Simulation summary

Within r2SCAN+rVV10, the (331) surface of half-Heusler TiCoSb (F-43m) (no spin) (remark: may be polar) is found to have a surface energy of 2.33 J/m².

The (110) surface of GdCu2O4 (C2/c) was studied in r2SCAN (remark: may be polar), where its surface energy equals 1.49 J/m².

The (100) face of K16Hg5Te8 (P4/mmm, tetragonal) was studied in r2SCAN+rVV10, where its surface energy equals 0.31 J/m².

The (211) face of W3Mo (Fm-3m, cubic) was studied in r2SCAN, where its surface energy equals 3.57 J/m².

The (10-17) face of Nb6Ni16Ge3As4 (R-3m, rhombohedral) (spin polarisation off) was studied in r2SCAN, where its surface energy equals 1.93 J/m².

Within r2SCAN, the (010) face of RbW2O6 (Cmmm, orthorhombic) is found to have a surface energy of 0.27 J/m².

Within r2SCAN+rVV10, the (010) face of AgHBrF (Cmc21, orthorhombic) is found to have a surface energy of 0.13 J/m².

The (312) face of GaB4As5 (I-4, tetragonal) was studied in r2SCAN+rVV10, where its surface energy equals 1.37 J/m².

Within r2SCAN, the (0001) face of Zr3Pb2C2 (R-3m, rhombohedral) is found to have a surface energy of 0.22 J/m².

The (321) face of Zn15SnTe16 (I-43m, cubic) was studied in r2SCAN+rVV10 (remark: perhaps lowered by a distortion), where its surface energy equals 0.45 J/m².

The (33-1) surface of Hg3SeS2 (Cc) was studied in r2SCAN+rVV10, where its surface energy equals 0.35 J/m².

The (110) face of W3Ru2SiC (Fd-3m, cubic) was studied in r2SCAN, where its surface energy equals 2.79 J/m².

Within r2SCAN, the (111) face of LaNiInH2 (Amm2, orthorhombic) (spin polarisation off) is found to have a surface energy of 0.93 J/m².

Within r2SCAN, the (313) surface of Ge2Si (P-42m) is found to have a surface energy of 1.25 J/m².

The (101) surface of Nb9O21(PO4) (I-4) (another cut) was studied in r2SCAN (remark: may be polar), where its surface energy equals 1.04 J/m².

Within r2SCAN, the (10-11) face of Co3Al3Si (R-3m, rhombohedral) is found to have a surface energy of 1.78 J/m².

The (023) face of BSe (Cmc21, orthorhombic) was studied in r2SCAN+D4 (remark: perhaps lowered by a distortion), where its surface energy equals 0.33 J/m².

The (001) face of K3NaRu2O8 (C2/c, monoclinic) was studied in r2SCAN, where its surface energy equals 0.36 J/m².

Within r2SCAN, the (110) surface of NaBaHfSbO6 (P21/m) (remark: may be polar) is found to have a surface energy of 1.29 J/m².

Within r2SCAN, the (010) face of Cr5B4 (Immm, orthorhombic) is found to have a surface energy of 2.53 J/m².

Within r2SCAN, the (100) face of ZrP2 (I4/mcm, tetragonal) is found to have a surface energy of 1.47 J/m².

The (010) face of InGaAs2 (Pca21, orthorhombic) was studied in r2SCAN+rVV10, where its surface energy equals 0.71 J/m².

Within r2SCAN+rVV10, the (111) face of Rb4K4Hg3CdTe4 (P4mm, tetragonal) is found to have a surface energy of 0.28 J/m².

The (111) surface of Ti3VIr2O (Fd-3m) was studied in r2SCAN, where its surface energy equals 2.47 J/m².